Within rev-vdW-DF2, Sb₂TiAlO₆ (space group Pmm2) is found to have a formation energy of -2.21 eV per atom.
AgCuHg (space group Imma) was studied in r²SCAN+rVV10, where its density of electronic states g(E) within roughly 0.2 eV on either side of the Fermi level equals 0.286 states/eV per atom.